DFT results

crystal	space group	method	remark	result
tetragonal Ir3CoY2P4	P-4m2	DFT-r2SCAN	-	G 64.3 GPa; Young's modulus E 173 GPa; Poisson's ratio ν 0.34; theoretical density 9.85 g/cm^3; bulk modulus 182 GPa; elastic anisotropy (universal index) 0.19
tetragonal NiMo2B2	P4/mbm	DFT-r2SCAN	-	Ni quadrupolar coupling constant CQ (absolute value) 8.08 MHz; frequency of the uppermost Ni NQR line 4.04 MHz; Vzz at the B nucleus -0.36 ×10²¹ V/m²; EFG asymmetry (B) 0.24; B quadrupolar coupling constant CQ (absolute value) 0.350 MHz; frequency of the uppermost B NQR line 0.177 MHz
orthorhombic MgRb2H4	Pnma	DFT-r2SCAN	-	average volume of rubidium atoms by Bader partitioning 30.0 Å3; average volume of magnesium atoms by Bader partitioning 7.1 Å3; average volume of hydrogen atoms by Bader partitioning 19.0 Å3
hexagonal C9H9BN6O3	P63/m	r2SCAN+rVV10	-	effective mass of electrons in the (001) plane 1.4 m_0; electron mass parallel to the c-axis 3.3 m_0
ScMgPd14	P4/mmm	DFT-r2SCAN	-	heat of formation -0.35 eV per atom
Pt5PbSi	P4/mmm	DFT-r2SCAN	-	hyperbolic spectral bandwidth Δ(ħω) 0.00 eV; mean imaginary part of the interband dielectric function from 800 to 2500 nm 33
cubic VTl6Br8	Fm-3m	r2SCAN+U+rVV10	-	mean Bader effective charge QB of Tl 0.68 e; mean Bader effective charge QB of V 1.37 e; mean Bader effective charge QB of Br -0.68 e
Ti6CoAl2	P-62m	DFT-r2SCAN	-	N_3d(EF) of Ti in states/(eV·Ti atom) 1.14; N_3d(EF) of Co in states/(eV·Co atom) 0.52; N_3p(EF) of Al in states/(eV·Al atom) 0.26
TiNi4Ga	C2/m	DFT-r2SCAN	-	ρλ figure of merit along the worst transport axis 14.4 ×10⁻¹⁶ Ω m²
cubic CdNi4Lu	F-43m	DFT-r2SCAN	-	absorption cross section per particle volume (C_abs/V) for a small sphere immersed in water, 400 to 700 nm 22 μm²/μm³; absorption cross section per particle volume (C_abs/V) for a small sphere immersed in water, 700 to 1350 nm 4.0 μm²/μm³
ZrReSi	P-62m	DFT-r2SCAN	metallic, and in good metals electrons carry most of the heat	carrier thermal conductivity at 300 K according to the Wiedemann–Franz law 16 W/m·K; Pugh ratio (K/G) 1.59; longitudinal elastic wave velocity (vl) 6.21 km/s; speed of sound (transverse waves) 3.63 km/s; average speed of sound 4.03 km/s; Debye temperature (ΘD) 476 K; minimum lattice thermal conductivity 1.2 W/m·K
rhombohedral RhLa2Ca	R3m	DFT-r2SCAN	-	energy above the convex hull 32 meV/atom; atomisation energy per atom 4.28 eV per atom; theoretical density 4.76 g/cm^3
rhombohedral Cr3NiLi3S8	R-3m	r2SCAN shifted to the HSE06 gap	-	computed absorption onset relative to the band gap 0.35 eV; direct absorption edge (α = 10 μm⁻¹) 1.62 eV; direct absorption coefficient at 589 nm 18 per μm; ideal solar conversion efficiency of a 0.5 micron thick PV cell without phonon-assisted absorption 20.6 %
Mg8AgZn2	Immm	DFT-r2SCAN	-	ρλ figure of merit along the worst transport axis 15.5 ×10⁻¹⁶ Ω m²
tetragonal ZnCoTa4	P4/mcc	DFT-r2SCAN	-	density of states at the Fermi level with spin-orbit coupling 0.83 per eV per atom; cohesive energy with SOC 6.14 eV per atom
tetragonal Sn2PdY	P4/nmm	DFT-r2SCAN	-	C11 123 GPa; C12 55.8 GPa; C13 62.9 GPa; C33 194 GPa; C44 15.5 GPa; C66 44.7 GPa
tetragonal Cu4HfSc	P4/mmm	DFT-r2SCAN	-	net μ_spin (SOC) 0.19 μB per formula unit
orthorhombic In2Ba2Si3O10S	Pca21	DFT-r2SCAN	-	occupation n_3p per Si atom 0.9; barycentre of the filled part of the Si 3p band referenced to the valence band edge Ev -4.32 eV; occupation n_2p per O atom 5.2; barycentre of the filled part of the O 2p band referenced to the valence band edge Ev -2.66 eV; occupation n_3p per S atom 4.9; barycentre of the filled part of the S 3p band referenced to the valence band edge Ev -0.77 eV
monoclinic MoCrCsF6	C2/c	r2SCAN+U	-	occupation n_2p per F atom 5.7; barycentre of the filled part of the F 2p band referenced to the valence band edge Ev -5.96 eV
Y5In2As	I4/mcm	DFT-r2SCAN	-	real part of the dielectric constant at a wavelength of 633 nm -2.6; imaginary part of the dielectric constant at a wavelength of 633 nm 16
Ca2Yb(BO3)2	C2/m	DFT-r2SCAN	-	average volume of calcium atoms by Bader partitioning 12.2 Å3; average volume of ytterbium atoms by Bader partitioning 13.6 Å3; average volume of boron atoms by Bader partitioning 1.6 Å3; average volume of oxygen atoms by Bader partitioning 14.4 Å3
tetragonal Pt5TiSi	P4/mmm	DFT-r2SCAN	-	interband part of Im ε(ω) at a photon energy of 3 eV 28; interband part of Im ε(ω) at a photon energy of 5 eV 8.3
hexagonal Pd2Mg3La	P6/mmm	DFT-r2SCAN	-	L* 80; a* coordinate in CIELAB color space 5; CIELAB b* (+ yellow, − blue) 13; chroma (C*ab) 14
trigonal V5Rb3O14	P31m	r2SCAN shifted to the HSE06 gap	-	refractive index at 589 nm (E ⊥ c) 2.18; refractive index n in the crystallographic c direction at λ = 589 nm 2.00